DFT results

[DFT (LDA)] tetragonal polymorph of Hf0.5Zr0.5O2 (P42/nmc) with 6.25% of its cation sites taken by La and 6.25% by Ta, 0% biaxial strain relative to the polar phase's (001) plane, lowest-energy orientation for this phase, one Hf14Zr14La2Ta2O64 SQS cell (remark: the same calculation in r2SCAN+rVV10 missed its lab check; the tetragonal cell is distorted, and is tetragonal only on average): energy difference from the polar Pca2_1 film, E − E_film(Pca2_1) = 25.1 meV per formula unit
[DFT (r2SCAN)] polar orthorhombic (Pca21) ZrO2 with Gd on 12.5% of the cation sites and compensating vacancies on 3.12% of the O sites, clamped to the polar phase's (111) plane at 0% biaxial strain, in its own lowest orientation, one quasi-random Zr28Gd4O62 cell (remark: not checked against measurements; a more distorted form of the stress-free polar phase is lower): energy difference from the polar Pca2_1 film, E − E_film(Pca2_1) = 0.0 meV per formula unit
[DFT (PBEsol)] La-doped m-ZrO2 (P21/c), 6.25 cat% La, with 1.56% compensating O vacancies, -1% biaxial strain relative to the polar phase's (001) plane, lowest-energy orientation for this phase, one Zr30La2O63 SQS cell (remark: not checked against measurements): energy difference from the polar Pca2_1 film, E − E_film(Pca2_1) = -18.0 meV per formula unit
[HSE06 on r²SCAN+rVV10 geometries] lutetium-doped HfO2, antipolar orthorhombic phase (Pbca), 6.25% of cation sites doped, 1.56% of oxygen sites vacant as compensation, 0% biaxial strain relative to the polar phase's (111) plane, lowest-energy orientation for this phase, one Hf30Lu2O63 SQS cell (remark: not checked against measurements): energy difference from the polar Pca2_1 film, E − E_film(Pca2_1) = -10.0 meV per formula unit
[DFT (LDA)] Y/Ta-codoped HfO2 in the antipolar Pbca phase, 6.25 cation% Y and 6.25 cation% Ta, 0% biaxial strain relative to the polar phase's (001) plane, lowest-energy orientation for this phase, one Hf28Y2Ta2O64 SQS cell (remark: not checked against measurements): energy difference from the polar Pca2_1 film, E − E_film(Pca2_1) = -17.2 meV per formula unit
[r²SCAN+rVV10] La-doped tetragonal (P42/nmc) ZrO2 with La on 12.5% of cation sites and compensating vacancies on 3.12% of O sites, 0% biaxial strain relative to the polar phase's (111) plane, lowest-energy orientation for this phase, one Zr28La4O62 SQS cell (remark: this method missed its lab check; the polar phase is strongly distorted): energy difference from the polar Pca2_1 film, E − E_film(Pca2_1) = -29.6 meV per formula unit
[r²SCAN+rVV10] Gd-doped m-HfO2 (P21/c), 6.25 cat% Gd, with 1.56% compensating O vacancies, +2% biaxial strain relative to the polar phase's (001) plane, lowest-energy orientation for this phase, one Hf30Gd2O63 SQS cell (remark: not checked against measurements): energy difference from the polar Pca2_1 film, E − E_film(Pca2_1) = -62.1 meV per formula unit
[r²SCAN+rVV10] polar orthorhombic (Pca21) ZrO2 with Sn on 6.25% of the cation sites, clamped to the polar phase's (111) plane at 0% biaxial strain, in its own lowest orientation, one quasi-random Zr30Sn2O64 cell (remark: not checked against measurements): energy difference from the polar Pca2_1 film, E − E_film(Pca2_1) = 0.0 meV per formula unit
[DFT (r2SCAN)] Y-doped tetragonal (P42/nmc) HfO2 with Y on 12.5% of cation sites and compensating vacancies on 3.12% of O sites, 0% biaxial strain relative to the polar phase's (111) plane, lowest-energy orientation for this phase, one Hf28Y4O62 SQS cell (remark: the same calculation in r2SCAN+rVV10 missed its lab check; the tetragonal cell is distorted, and is tetragonal only on average): energy difference from the polar Pca2_1 film, E − E_film(Pca2_1) = 0.2 meV per formula unit
[r²SCAN+rVV10] Pca2₁ Hf0.5Zr0.5O2 with 12.5% Ce on the cation sites, 0% biaxial strain relative to the polar phase's (111) plane, lowest-energy orientation for this phase, one Hf14Zr14Ce4O64 SQS cell (remark: not checked against measurements): energy difference from the polar Pca2_1 film, E − E_film(Pca2_1) = 0.0 meV per formula unit
[DFT (r2SCAN)] Mg-doped polar orthorhombic HfO2 (Pca2₁) with Mg on 6.25% of cation sites and charge-compensating vacancies on 3.12% of O sites, -2% biaxial strain relative to the polar phase's (001) plane, lowest-energy orientation for this phase, one Hf30Mg2O62 SQS cell (remark: not checked against measurements): energy difference from the polar Pca2_1 film, E − E_film(Pca2_1) = -25.9 meV per formula unit
[DFT (PBEsol)] lanthanum-doped HfO2, antipolar orthorhombic phase (Pbca), 6.25% of cation sites doped, 1.56% of oxygen sites vacant as compensation, -3% biaxial strain relative to the polar phase's (111) plane, lowest-energy orientation for this phase, one Hf30La2O63 SQS cell (remark: not checked against measurements): energy difference from the polar Pca2_1 film, E − E_film(Pca2_1) = -1.6 meV per formula unit
[r²SCAN+rVV10] Lu-doped polar orthorhombic ZrO2 (Pca2₁) with Lu on 6.25% of cation sites and charge-compensating vacancies on 1.56% of O sites, +2% biaxial strain relative to the polar phase's (111) plane, lowest-energy orientation for this phase, one Zr30Lu2O63 SQS cell (remark: not checked against measurements): energy difference from the polar Pca2_1 film, E − E_film(Pca2_1) = 0.0 meV per formula unit
[r²SCAN+rVV10] Sc-doped polar orthorhombic ZrO2 (Pca2₁) with Sc on 12.5% of cation sites and charge-compensating vacancies on 3.12% of O sites, 0% biaxial strain relative to the polar phase's (111) plane, lowest-energy orientation for this phase, one Zr28Sc4O62 SQS cell (remark: not checked against measurements; the polar phase is strongly distorted; the best-oriented polar phase is strongly distorted): energy difference from the polar Pca2_1 film, E − E_film(Pca2_1) = 0.0 meV per formula unit